First-principles data

ZnAl3 in P4/mmm, no. 123, (110) face, thickness t = 4.0 Å / HISS (remark: doubtful) / electronic density of states near the Fermi level (within about 0.2 eV): 0.318 states/eV per atom
Ag5Al4 in I4/mmm, no. 139, (110) face, thickness t = 12.3 Å / HISS (remark: doubtful) / electronic density of states near the Fermi level (within about 0.2 eV): 0.205 states/eV per atom
hcp Sn in P63/mmc, no. 194, (11-20) face, thickness t = 10.1 Å / rVV10 (remark: doubtful) / electronic density of states near the Fermi level (within about 0.2 eV): 0.589 states/eV per atom
V5Cr3, (110) slab, thickness of about 8 Å, with substitution of the outermost Cr by Ti / PBEsol (remark: doubtful) / electronic density of states near the Fermi level (within about 0.2 eV): 1.363 states/eV per atom
Zr3CoGe2 in Pnma, no. 62, (100) face, thickness t = 5.3 Å / PBEsol / electronic density of states near the Fermi level (within about 0.2 eV): 1.020 states/eV per atom
Au4Ag3In2, (001) slab, thickness ≈ 8 Å, indices referred to the ordered cell, Ni substituted for the outermost Ag / HSE06 / electronic density of states near the Fermi level (within about 0.2 eV): 0.339 states/eV per atom
Sc6NiGa5 in Cmmm, no. 65, (010) face, thickness t = 6.9 Å / r²SCAN+rVV10 / electronic density of states near the Fermi level (within about 0.2 eV): 0.768 states/eV per atom
Hf5Ru4Zn in P4/mmm, no. 123, (101) face, thickness t = 12.6 Å / HSE06 (remark: doubtful) / electronic density of states near the Fermi level (within about 0.2 eV): 0.306 states/eV per atom